formula	symmetry	case	theory	remark	result
ilmenite nickel titanium trioxide	-	uniaxial strain ε = +4.5% along [1-100]	rigid-ion Morse (force field)	not the ground state	lowest zone-centre optic mode frequency (negative when imaginary) 136.6 1/cm
FrLiCuPo₂	I-4m2, tetragonal	-	DFT (PBEsol)	-	lowest zone-centre optic mode frequency (negative when imaginary) 45.94 1/cm
Ag₂HfWO₆	R-3, rhombohedral	-	DFT (PBEsol)	-	bulk modulus 187 GPa
IrCu₄Al₃	P3m1, trigonal	-	WC	-	calculated E_gap 0.00 eV